DFT results

Formula  Symmetry  Case  Theory  Result
Nb3Rh  Pm-3n  -  WC+SOC  DOS near EF (about ±0.2 eV) 0.790 states/eV per atom
YScAg  I4mm, No. 107  -  r²SCAN  DOS near EF (about ±0.2 eV) 1.635 states/eV per atom; average band velocity magnitude at EF 2.002 10⁵ m/s; orientationally averaged unscreened plasma frequency 2.948 eV; intraband plasma frequency ωp (E ∥ ab) 3.188 eV; free-carrier plasma energy in the c direction 2.394 eV; ρ0λ averaged over transport directions 12.79 10⁻¹⁶ Ω m²
Au₃Al  R3̄m, No. 166  -  HSE12s  DOS near EF (about ±0.2 eV) 0.238 states/eV per atom
L12 tantalum trialuminide  -  -  rev-vdW-DF2  DOS near EF (about ±0.2 eV) 0.546 states/eV per atom; average band velocity magnitude at EF 5.933 10⁵ m/s
TiPt₃  I4/mmm, No. 139  -  LDA  DOS near EF (about ±0.2 eV) 0.595 states/eV per atom; average band velocity magnitude at EF 3.330 10⁵ m/s
YCuSi  P6̄m2, No. 187  -  PBEsol  DOS near EF (about ±0.2 eV) 0.583 states/eV per atom; average band velocity magnitude at EF 4.877 10⁵ m/s; orientationally averaged unscreened plasma frequency 4.834 eV; intraband plasma frequency ωp (E ∥ ab) 3.796 eV; free-carrier plasma energy in the c direction 6.426 eV; ρ0λ averaged over transport directions 11.67 10⁻¹⁶ Ω m²
Ti₂WSi₆  C222, No. 21  -  r²SCAN  DOS near EF (about ±0.2 eV) 0.261 states/eV per atom
YScCSe  P-3m1  -  BEEF-vdW  DOS near EF (about ±0.2 eV) 0.066 states/eV per atom
CSi₅  Imm2, No. 44  -  SCAN+rVV10  DOS near EF (about ±0.2 eV) 0.044 states/eV per atom
Ag₂Au  I4/mmm, No. 139  ε_biax = +2% in the (001) plane  HSEsol+SOC  DOS near EF (about ±0.2 eV) 0.205 states/eV per atom; average band velocity magnitude at EF 13.56 10⁵ m/s; elastic strain energy 4.584 meV/atom; average in-plane normal stress (+ tensile, − compressive) 2.137 GPa
Ti₂SSeTe₂  Pm, No. 6  -  LDA+SOC  DOS near EF (about ±0.2 eV) 0.414 states/eV per atom
TiP-type ZrAs  P63/mmc  at 10 GPa  LDA (VWN)  DOS near EF (about ±0.2 eV) 0.290 states/eV per atom
Hf₃Al₂B₄  R32, No. 155  under uniaxial strain of +1.6% in the [11̄00] direction, other dimensions fixed  BEEF-vdW  DOS near EF (about ±0.2 eV) 0.138 states/eV per atom; elastic strain energy 3.336 meV/atom; longitudinal stress in uniaxial tension (+) or compression (−) 5.291 GPa
SrSn₅  P6/mmm, No. 191  using the SrIn₅ cell parameters  SOGGA11  DOS near EF (about ±0.2 eV) 0.506 states/eV per atom
TiPt₂S₃Se₃  P3m1, No. 156  ε_biax = -3% in the (0001) plane  rVV10  DOS near EF (about ±0.2 eV) 0.131 states/eV per atom; elastic strain energy 17.71 meV/atom; average in-plane normal stress (+ tensile, − compressive) -4.492 GPa
Ti2TaNbGe2  P-4m2  -  HISS+SOC  DOS near EF (about ±0.2 eV) 0.429 states/eV per atom
CaYAg2Ga4  Amm2  -  HISS  DOS near EF (about ±0.2 eV) 0.241 states/eV per atom
Al₃Ga₂N₄As  R3m, No. 160  -  SOGGA11  DOS near EF (about ±0.2 eV) 0.093 states/eV per atom
PtZn₂Ga  P4/mmm, No. 123  -  vdW-DF3-opt1  DOS near EF (about ±0.2 eV) 0.237 states/eV per atom
YRu2P2  I4/mmm  -  optB88-vdW  DOS near EF (about ±0.2 eV) 0.387 states/eV per atom
SrMgAgSn2  I-4m2  +3% uniaxial strain along [001], other dimensions held  WC  DOS near EF (about ±0.2 eV) 0.235 states/eV per atom
HfTi₂  P6/mmm, No. 191  using the HfZr₂ cell parameters  PBEsol  DOS near EF (about ±0.2 eV) 1.069 states/eV per atom; average band velocity magnitude at EF 2.045 10⁵ m/s; orientationally averaged unscreened plasma frequency 2.293 eV; intraband plasma frequency ωp (E ∥ ab) 2.336 eV; free-carrier plasma energy in the c direction 2.204 eV; ρ0λ averaged over transport directions 21.72 10⁻¹⁶ Ω m²
SiTe  Fm-3m  -  r2SCAN-L  DOS near EF (about ±0.2 eV) 0.221 states/eV per atom; average band velocity magnitude at EF 6.625 10⁵ m/s
V₃Rh₂Pt  P4/mmm, No. 123  -  HSE06  DOS near EF (about ±0.2 eV) 0.707 states/eV per atom; Voigt–Reuss–Hill shear modulus 103.8 GPa; VRH Young's modulus 276.0 GPa; C11 502.8 GPa; C12 130.0 GPa; C13 179.6 GPa